{"formula": "WAsBr", "case": "phosphorus-on-arsenic substitution in a sheet, biaxial ε∥ = +2%, doping level 1 in 12", "xc": "DFT-LDA", "remark": "doubtful", "VBM depth below vacuum [eV]": 6.06}
{"formula": "Cs2MoTlF6 (110)", "sg": "Fm-3m", "case": "13.5 Å slab", "xc": "DFT-LDA", "magnetization M [μB per atom]": 0.30}